Simulation summary

formula  symmetry  system  method  ionization potential (IP) [eV]
Al₃As₂In₂P₃  Cm  (010) surface plane, 8.1 Å thin film  HISS+SOC  6.12